Simulation summary

* alpha-AlF3, interstitial Mn: r2SCAN (remark: the guest may have taken a host atom's site) d_min(Mn–F), q = +4 1.77 Å, d_min(Mn–F), q = +3 1.81 Å, d_min(Mn–F), q = -1 1.97 Å